NaMgHBr2 [Pmmm] by PBEsol+D3(BJ) -> directionally averaged hole effective mass (harmonic mean) 1.064 mₑ
CdBeH2F2 [Cmmm] by vdW-DF-C09 -> directionally averaged hole effective mass (harmonic mean) 1.066 mₑ
Li5PS4Cl2 [Amm2], under biaxial strain of +1% in the (001) plane by GGA-PBE (remark: doubtful) -> directionally averaged hole effective mass (harmonic mean) 1.491 mₑ
Sc3AlGaN5 [Cm] by GGA-PBE -> directionally averaged hole effective mass (harmonic mean) 0.452 mₑ
K6InAuS4 [R-3] by GGA-PBE -> directionally averaged hole effective mass (harmonic mean) 2.240 mₑ
InGa3Al2As6 [P3m1], under biaxial strain of +0.5% in the (11-20) plane by GGA-PBEsol (remark: doubtful: the gap is so narrow that the bands may be inverted) -> directionally averaged hole effective mass (harmonic mean) 0.110 mₑ
beta-SnSe [Cmcm] by LAK -> directionally averaged hole effective mass (harmonic mean) 0.121 mₑ; vs observed: SnSe (orthorhombic, distorted NaCl, Pnma): hole mass 0.15 m_e
cubic perovskite PbSnO3 [Pm-3m] by GGA-PBE (remark: doubtful) -> directionally averaged hole effective mass (harmonic mean) 1.530 mₑ
HfSi6C7 [R3m] by GFN1-xTB (tight binding) -> directionally averaged hole effective mass (harmonic mean) 2.006 mₑ
YSc2InN4 [I4/mmm], -2.4% uniaxial strain along [110] by LDA (remark: doubtful) -> directionally averaged hole effective mass (harmonic mean) 0.431 mₑ
CuI [P3m1] by GLLB-SC -> directionally averaged hole effective mass (harmonic mean) 0.596 mₑ; vs observed: CuI (γ, F-43m): hole mass 1.4 m_e
ordered MoS0.25Se1.75 [Pm], uniaxially strained by -1% along [100] by GFN1-xTB (tight binding) (remark: doubtful: it relaxed to a cell whose proportions differ from the given one's by over 8%) -> directionally averaged hole effective mass (harmonic mean) 1.260 mₑ, strain energy 0.763 meV per atom, σ_uniaxial (tensile > 0) -1.236 GPa
CsBa2Br5 [I4/mcm] by LDA (remark: doubtful) -> directionally averaged hole effective mass (harmonic mean) 2.529 mₑ
Sc2InN3 [P-3m1], uniaxially strained by +2% along [0001] by r²SCAN+D3(BJ) -> directionally averaged hole effective mass (harmonic mean) 0.423 mₑ
ZnGePAs [I212121] by GGA-PBE -> directionally averaged hole effective mass (harmonic mean) 0.101 mₑ
ordered AlP0.5As0.5 [R3m] by RPBE -> directionally averaged hole effective mass (harmonic mean) 0.294 mₑ